At the spin-polarized r2SCAN+rVV10 on geometries relaxed without spin level, a tetragonal P4mm PbTiO$_{3}$(001) ferroelectric capacitor with V(001) electrodes under short-circuit boundary conditions (16 cation planes thick, ending in TiO2 below and PbO above, bcc V strained to fit the film, abrupt single-domain model, at the top electrode) (remark: the same calculation in r2SCAN+rVV10 missed its lab check; the electrode is strained by up to 7.9%; carriers spilled into the film in r2SCAN+rVV10, so barriers and fields reflect a pinned band edge, not the interface; sensitive to the k-mesh; includes any change in the interface's bonding) shows an electron barrier with polarization pointing away from the electrode minus that with it pointing toward the electrode of -0.08 eV. According to r2SCAN+rVV10//rev-vdW-DF2, an adlayer of atomic Al on Al/Ni-terminated NiAl(110) (0.94 nm² cell) (remark: not checked against measurements; at best metastable in rev-vdW-DF2) has an E$_{f}$ per adsorbate at 14.9 nm⁻² (average, referenced to bulk Al) of -0.23 eV. According to RPBE, a lattice vacancy complexed with a substitutional Ge dopant in hcp Ru (at the lowest point of the migration energy curve) (remark: a rival form or path lies close; the same calculation in PBEsol missed its lab check) has a relaxation volume of -2.9 Å3. According to r2SCAN+rVV10, HfCl4 adsorbed on Ir(111), with a quarter layer of O in fcc hollows (2×2) (coverage 0.98 per nm², intact) has a net atoms-in-molecules (Bader) charge on the adsorbate of 0.19 e and a change in work function on adsorption (ΔΦ) of 0.28 eV. At the rev-vdW-DF2//r2SCAN+rVV10 level, the reaction MoCl5 → MoCl4* + Cl* at a full inhibitor layer of hexafluoroacetylacetone (enol) (bound by Hhfac + OH* → C5HO2F6* + H2O; 2.7 per nm²) on amorphous Al$_{2}$O$_{3}$ with 7.2 OH/nm² (in-plane cell area 1.11 nm²) (remark: not checked against measurements; an unconfirmed saddle; one patch of a glass that a learned potential made; the slab has a lower form) shows an apparent barrier (transition state vs. separated reactants) of 1.72 eV, an activation barrier from the adsorbed state of 2.13 eV and a shift of the transition-state energy by the inhibitor, inhibited less uninhibited surface, each at its best site of 3.13 eV. At the HSE06 ΔSCF level, an added N atom (bonded to 3 C at 1.54 to 1.58 Å; 3.2 Å into the 4H-SiC from the interface at the Si face (0001) of 4H-SiC) at a C vacancy with 3 N in place of 3 Si beside it (charge +2; spin moment 1 μB; 3.7 Å into the 4H-SiC from the interface at the Si face (0001) of 4H-SiC) in a stack of 4H-SiC with SiO$_{2}$ films on its polar faces (remark: atoms' shifts narrowly missed their lab check; one small model of the interface; the mean of any spin-split line; includes a wider rearrangement of the stack; atoms move off their sites) shows a binding-energy separation between the N 1s core level and the 4H-SiC VBM (calibrated with one measured line) of 398.29 eV. According to ωB97X-D3(BJ), the Ti(CH$_{3}$)Cl$_{3}$ + BH$_{3}$ → TiHCl$_{3}$ + BH$_{2}$CH$_{3}$ TS (ligand exchange, gas phase) (on the singlet potential energy surface) has an absolute value of the imaginary frequency of 100 1/cm and a Hirshfeld fragment charge (first reactant) of 0.04 e. According to r2SCAN-D4//ωB97X-D3(BJ), the gas-phase dissociative electron attachment e⁻ + GeH3(OtBu) → GeH3⁻ + OtBu (remark: not checked against measurements) has a thermochemical onset at 0 K of 1.90 eV. According to HSE06-D3(BJ)//r2SCAN+rVV10 with a ωB97M-V cluster correction, the etch step (*N)2(*NH)Si(OH) + HCOOH(g) → (*N)(*NH)Si(OCHO)(OH) + *NH (HCOOH breaking the Si-N back bond (to *N)) on β-Si$_{3}$N$_{4}$(0001) surface with 6.0 NH$_{2}$ groups and 6.0 NH groups per nm² (A$_{cell}$ = 1.50 nm²) (remark: not checked against measurements) has an initial-state adsorption energy E$_{ad}$ (negative for binding) of -0.69 eV and a product energy relative to the separated reactants of 1.06 eV. At the optB88-vdW//r2SCAN+rVV10 level, the reaction butanal → butanal* (bound by its C and its O) on hydroxylated ZrO$_{2}$($\bar{1}$11) in the monoclinic phase, with 4.5 bridging OH/nm² (in-plane cell area 1.33 nm²) (remark: not checked against measurements) shows an energy change of reaction from isolated reactants to adsorbed products of -1.11 eV. According to transition-state theory on RPBE//r2SCAN+rVV10, the reaction GeH4(g) → GeH3* + H* (dissociative adsorption; GeH3 goes to the Ga atom and H to the Si atom) at the two atoms of one dimer (bare Si and bare Ga) on clean Si(001)-2×1 (2.36 nm² cell) (remark: r2SCAN+rVV10 missed its lab check on barriers) has a log10 r (r in s⁻¹ per free site), from the gas phase at 1 Torr and 400 °C of 0.0, a log10 r (r in s⁻¹ per free site), from the gas phase at 1 Torr and 600 °C of 1.0, a log10 r (r in s⁻¹ per free site), from the gas phase at 1 Torr and 800 °C of 1.6 and a log10 r (r in s⁻¹ per free site), from the gas phase at 1 Torr and 1000 °C of 2.1. At the transition-state theory with Eckart tunneling on r2SCAN-D4//ωB97X-D3(BJ) level, the gas-phase reaction Al(CH3CH(CH3)O)(CH3)2 + Si(NH2)(OSiH3)3 → Al(CH3)2(NH2) + Si(OSiH3)3(OCH(CH3)2) (second reactant: a molecular model of an amino group on oxide; surface modeled: silicon oxynitride) (remark: not checked against measurements; overstated, as the saddle lies below the reactants) shows a log10(k$_{∞}$/cm³ molecule⁻¹ s⁻¹) at 100 °C of -10.2, a log10(k$_{∞}$/cm³ molecule⁻¹ s⁻¹) at 200 °C of -10.4, a log10(k$_{∞}$/cm³ molecule⁻¹ s⁻¹) at 300 °C of -11.2 and a log10(k$_{∞}$/cm³ molecule⁻¹ s⁻¹) at 400 °C of -12.2. At the DD-PBE0 on HSE06 geometries level, C on N's site next to interstitial H in wurtzite AlN in P63mc (charge +1, spin 1/2, about Cs symmetry, nucleus: Al with 3 N at 1.83 to 1.88 Å, 1 H at 1.97 Å and 1 C at 2.03 Å, 2.03 Å from the atom with the most spin, mean of 2 alike) shows a ²⁷Al nuclear quadrupole coupling constant (NQCC) of 8.19 MHz and a spin-up minus spin-down electron count in the atom's Voronoi cell of 0.010 electrons. At the optB86b-vdW level, the MoSe$_{2}$ (bottom)/MoSSe (top) bilayer with stacking sequence AbA CbC and S-Mo-Se planes in ascending order (stacking listed bottom to top, anions in uppercase, layers strained to a common in-plane lattice constant) (remark: not checked against measurements) shows an electrostatic potential offset between vacuum plateaus (top minus bottom) of 615.2 mV, an interlayer shear frequency ω$_{S}$ in the rigid-layer model of 14.9 1/cm and a wavenumber of the rigid-layer breathing mode of 28.6 1/cm. At the B2GP-PLYP-D3(BJ)//ωB97X-D3(BJ) level, the gas-phase dissociative ionization e⁻ + Zn(nPr) → Zn + nPr⁺ (rearranged) + 2 e⁻ (remark: not checked against measurements) shows a thermochemical onset at 0 K of 7.66 eV. At the B2GP-PLYP-D3(BJ)//ωB97X-D3(BJ) level, the gas-phase EI fragmentation SiCl(OH) + e⁻ → [Si(OH)]⁺ + Cl + 2e⁻ (remark: not checked against measurements) shows a thermochemical onset at 0 K of 11.16 eV.